Computed values

Compound	Space group	System	Theory	Remark	Result
In$_2$STe	Ima2	uniaxial strain ε = +2% along [100]	PBEsol	-	energy relative to the unstrained cell 1.991 meV/atom; uniaxial stress, positive in tension 1.171 GPa
AsGa$_2$N	P$\bar{4}$m2	shear strain of +1.12% between the [100] and [001] directions	PET-OMAD-S (machine-learned potential)	-	energy relative to the unstrained cell 0.522 meV/atom; shear stress 0.823 GPa
MoO$_6$W	Pmm2	+0.5% biaxial strain parallel to (010)	PET-OMat-S (machine-learned potential)	-	energy relative to the unstrained cell 0.791 meV/atom; mean in-plane stress, positive in tension 1.801 GPa
CoFe$_4$	Fmmm	uniaxial strain ε = +1% along [010]	MACE-MPA-0 (machine-learned potential)	-	energy relative to the unstrained cell 1.044 meV/atom; uniaxial stress, positive in tension 2.840 GPa
GeO$_4$Si	Cmmm	+3% biaxial strain parallel to (001)	PET-OMat-S+D3(BJ) (machine-learned potential)	-	energy relative to the unstrained cell 18.02 meV/atom; mean in-plane stress, positive in tension 10.18 GPa
GeIr$_2$Si	P2$_1$	-1.5% biaxial strain parallel to (001)	PBE	-	energy relative to the unstrained cell 5.969 meV/atom; mean in-plane stress, positive in tension -4.373 GPa
Ba2TiSnO6	P4/mmm	-1.6% biaxial strain in the (100) plane	HSE06	doubtful: it includes the strain energy of another functional's geometry	energy relative to the unstrained cell -3.275 meV/atom
HgZnSe2	P3m1	+0.8% biaxial strain in the (0001) plane	Stillinger-Weber (force field)	-	energy relative to the unstrained cell 1.147 meV/atom; mean in-plane stress, positive in tension 0.894 GPa
B2NP	R3m	+1% biaxial strain in the (0001) plane	PBE	-	energy relative to the unstrained cell 2.770 meV/atom; mean in-plane stress, positive in tension 4.908 GPa
B2 RuAl	Pm-3m	-3% uniaxial strain along [001]	PET-OMAD-S (machine-learned potential)	-	energy relative to the unstrained cell 7.610 meV/atom; uniaxial stress, positive in tension -6.400 GPa
β-Ag$_2$Te	-	+1.5% biaxial strain parallel to (001)	PET-OMat-S (machine-learned potential)	-	energy relative to the unstrained cell 2.169 meV/atom; mean in-plane stress, positive in tension 0.976 GPa
trigonal Te	P3$_2$21	+1.6% [11$\bar{2}$0] uniaxial strain, lateral dimensions fixed	PBE+D3(BJ)	-	energy relative to the unstrained cell 1.270 meV/atom; uniaxial stress, positive in tension 0.801 GPa